LaAg$_{2}$Zn$_{3}$ (space group P6/mmm)
functional: DFT-r2SCAN
permittivity at 633 nm (ε1): -6.4
permittivity at 633 nm (ε2): 19

ordered AgTe$_{0.5}$S$_{1.5}$ (space group C2/c)
functional: DFT-r2SCAN
permittivity at 633 nm (ε1): 15
permittivity at 633 nm (ε2): 24